Calculated properties

* AuEuSb in #194: PBE0 formation energy per atom -0.99 eV per atom
* GeLi4S4 in #62: HSE06 formation energy per atom -1.17 eV per atom
* Bi4GeTe7 in #164: revPBE+D3 formation energy per atom -0.21 eV per atom; vs measured: formation enthalpy -191 kJ/mol, or -0.165 eV/atom
* Cl4Ti in #14: optB88-vdW formation energy per atom -1.83 eV per atom
* Al2O12W3 in #60: vdW-DF2 formation energy per atom -2.78 eV per atom
* β-Ag2Te: RPBE formation energy per atom -0.07 eV per atom; vs measured: formation enthalpy -36 kJ/mol (monoclinic, 298 K)
* Cl4Ta in #12: MS2 formation energy per atom -1.37 eV per atom; vs measured: formation enthalpy -705 kJ/mol (monoclinic, 298 K)
* fluorite-type H2Lu: PBEsol formation energy per atom -0.75 eV per atom; vs measured: formation enthalpy -208 kJ/mol
* BiCu3S3 in P212121: PBE formation energy per atom -0.21 eV per atom; vs measured: formation enthalpy -209.9 kJ/mol (298 K, EMF)
* kyawthuite (BiSbO4) in C2/c: PBE formation energy per atom -1.32 eV per atom
* perovskite GdMnO3: PBE0 formation energy per atom -2.81 eV per atom
* cotunnite-type H2Sr in #62: SCAN formation energy per atom -0.65 eV per atom; vs measured: formation enthalpy -180 kJ/mol, or -0.622 eV/atom (orthorhombic)
* ferberite (FeO4W): rev-vdW-DF2 formation energy per atom -1.92 eV per atom; vs measured: formation enthalpy -1155 kJ/mol (298 K)
* half-Heusler HoNiSb: HSE06 formation energy per atom -1.08 eV per atom
* rhombohedral Bi2Se3 in R-3m: optB88-vdW formation energy per atom -0.39 eV per atom; vs measured: formation enthalpy -33.9 kcal/mol (298 K, vapour pressure)
* perovskite CoF3K in #221: optB88-vdW formation energy per atom -2.42 eV per atom
* monoclinic GaTe in #12: B3LYP (remark: it relaxed far from the starting structure) formation energy per atom -0.52 eV per atom; vs measured: formation enthalpy -78 kJ/mol (298 K, calorimetry)
* orthorhombic Ag2SO4 in Fddd: PBEsol formation energy per atom -0.88 eV per atom; vs measured: formation enthalpy -715 kJ/mol (orthorhombic, 298 K)
* alpha-AlHO2: rVV10 formation energy per atom -2.44 eV per atom; vs measured: formation enthalpy -1000 kJ/mol, or -2.591 eV/atom (α, orthorhombic, 298.15 K)
* wurtz-kesterite Li2Se4SnZn: r2SCAN, corrected for spin-orbit coupling formation energy per atom -0.95 eV per atom
* Ag2KS4Sb in #121: r2SCAN+rVV10, corrected for spin-orbit coupling formation energy per atom -0.48 eV per atom
* orthorhombic Ba2SiO4 in Pnma: r2SCAN formation energy per atom -3.24 eV per atom; vs measured: formation enthalpy -2287.8 kJ/mol (298 K)
* CsLu7Se11 in #64: B3LYP formation energy per atom -2.09 eV per atom
* PdTe2 in P-3m1: BLYP formation energy per atom -0.25 eV per atom; vs measured: formation enthalpy -75.75 kJ/mol (298.15 K, solution calorimetry)